Calculated properties

Formula  Case  Method  Remark  Result
freestanding HfO2 membrane with (001) faces and 8 cation layers, derived from the polar oIII polymorph (Pca2_1)  c as polar axis, positive polar surface functionalized with OH⁻ and negative one with H⁺, areal density 1 per 26 Å² each  HSE06 on r2SCAN+rVV10 geometries  not checked against measurements; rough, as the bare film leaves this phase  energy of reaction of the pristine film with H2O, per charge pair formed on its faces (negative if exothermic) -0.063 eV
a free-standing (011) film of 8 cation layers cut from polar orthorhombic (Pca21) Hf0.5Zr0.5O2  polar axis c, Hf and Zr in alternate planes, with 3 H2O taken up on each face and 1 × (H⁺ taken off on the positive face and H⁺ added on the negative face) per 37 Å² cell  PBEsol on r2SCAN+rVV10 geometries  not checked against measurements; rough, as the bare film leaves this phase  change in total energy per cell when the adsorbate-free film takes up H2O (negative if stabilizing) -6.850 eV